With r2SCAN+rVV10, we obtain for the band of the Si-N stretch of NH2 bonded to Si (mixed with the motion of the slab's own bonds; one mode per cell) at the reacting site before the step N-H* + SiH2I2 → N-SiH2I* + HI on β-Si3N4(0001) with 6.0 NH2/nm² and 6.0 NH/nm² (simulation cell of 1.5 nm²) a share of the named motion in the band of 79 %.
With r2SCAN+rVV10, we obtain for the band of the bend of OH bonded to Si (mixed with the Si-O stretch of OH bonded to Si; motion of the slab's own bonds; the 2nd highest in wavenumber of 3 such; one mode per cell) at the reacting site before the step Hf-O-H* + TiCl4 → Hf-O-TiCl3* + HCl (earlier: HfCl4 binds at O-H and loses Cl as HCl, then H2O replaces the grafted group's Cl with OH, releasing HCl (three times)) on α-cristobalite SiO2(101) with a single-silanol density of 4.9 nm⁻² (simulation cell of 1.6 nm²) a share of the named motion in the band of 67 %.
Calculations on the band of the rock of CH2 bonded to C and Ru (mixed with the rock of CH3 bonded to C; the lower in wavenumber of 2 such; one mode per cell) at the reacting site after the step Ru(dmbd)(CO)3 → Ru(dmbd)(CO)2* + CO* (dmbd = 2,3-dimethylbutadiene) on clean Mo(110) (simulation cell of 1.1 nm²) with r2SCAN+rVV10 (remark: the product may have lower forms) yield a share of the named motion in the band of 40 %.